DFT results

| Formula | Space group | Case | Theory | Remark | Near-Fermi-level density of states (DOS, window half-width ≈ 0.2 eV) [states/eV per atom] |
|---|---|---|---|---|---|
| trigonal BaYPt2P2 | P-3m1 | (11-20) slab, slab thickness = 4.1 Å | hybrid DFT (HSE06) | doubtful | 0.338 |
| tetragonal NiZnAl4 | I41/amd | (110) slab, slab thickness = 8.2 Å | DFT (LDA) | - | 0.439 |